Crystal	Symmetry	Method	Mean atomic volume [Å3/atom]
ZrSeTe	P-3m1	HSE06+D3(BJ)	26